Simulation summary

TiMn4Al in F-43m by r2SCAN -> lattice constant a 6.616 Å, density 6.756 g/cm³, mean distance to the nearest neighbour 2.467 Å, shortest distance from Mn to its first shell of neighbours 2.330 Å, longest distance from Mn to its first shell of neighbours 2.349 Å
La4RhAg3 intermetallic in Pmm2, #25, -2.25% biaxial strain in the (100) plane by r2SCAN -> lattice constant a 4.204 Å, lattice constant b 4.785 Å, lattice constant c 10.82 Å, density 7.495 g/cm³, mean distance to the nearest neighbour 2.912 Å, longest distance from La to its first shell of neighbours 3.316 Å
Ti3MoAl2 intermetallic in P4/mmm, #123, at 6 GPa by r2SCAN -> lattice constant a 3.186 Å, lattice constant c 9.120 Å, density 5.265 g/cm³, mean distance to the nearest neighbour 2.704 Å, shortest distance from Mo to its first shell of neighbours 2.670 Å, longest distance from Mo to its first shell of neighbours 3.186 Å
gallium aluminum phosphide Ga2Al3P5 in R3m, #160, +2.4% uniaxial strain along [11-20] by r2SCAN -> lattice constant a 3.866 Å, lattice constant c 47.12 Å, density 3.019 g/cm³, mean distance to the nearest neighbour 2.366 Å, shortest distance from P to its first shell of neighbours 2.365 Å, longest distance from P to its first shell of neighbours 2.387 Å